First-principles data

With LDA, we obtain for cubic Au₄Ga₃Hf₄In (P4̄3m) (remark: doubtful: it includes the strain energy of another functional's geometry) a formation enthalpy of -0.53 eV per atom.
With PBEsol, we obtain for W10AgAu (C2/m) a formation enthalpy of 0.33 eV per atom.
With r²SCAN+SOC, we obtain for tetragonal AlPt₂Ti₃ (P4/mmm) a formation enthalpy of -0.78 eV per atom.
With MACE-MPA-0 (machine-learned potential), we obtain for HfMo3N4 (I4/mmm) a formation enthalpy of -0.54 eV per atom.
With HSE06, we obtain for tetragonal AsF₅Tl₂ (I4mm) a formation enthalpy of -1.97 eV per atom.
Calculations on RuCuAl2 (Fm-3m) with PBEsol yield a formation enthalpy of -0.43 eV per atom.
With OFR2, we obtain for half-Heusler NbRuSb (F-43m) a formation enthalpy of -0.47 eV per atom.
With PET-OMat-S (machine-learned potential), we obtain for tetragonal BKP₂Rb₂ (I4/mmm) a formation enthalpy of -0.26 eV per atom.